First-principles data

[PET-OMat-S (machine-learned potential)] Au2AgZn (space group P4/mmm), (110) surface, 8.3 Å film: surface energy per unit area = 0.82 J m⁻²
[HSE] Zn2Hg2CdSe5(100) slab (space group I-4m2, No. 119), 4.2 Å thick film: surface energy per unit area = 0.19 J m⁻²
[GAM] AlGa2B2As5(11-20) slab (space group R3m, No. 160), 7.5 Å thick film (remark: doubtful: it includes the strain energy of another functional's geometry): surface energy per unit area = 0.27 J m⁻²
[GGA-PBEsol] Zn3Ta(10-10) slab (space group P6_3/mmc, No. 194), 11.9 Å thick film: surface energy per unit area = 2.04 J m⁻²